* ordered Hf₀.₅Zr₀.₅O₂ in Pmmn, orthorhombic, (010) face, slab thickness = 7.1 Å: GGA-PBE ionization energy 5.57 eV
* wurtzite MgTe in P6₃mc, hexagonal, V_Mg⁰ defect, in the tellurium-rich limit, using a cell of 36 atoms: SevenNet-l3i5 (machine-learned potential) formation energy 0.48 eV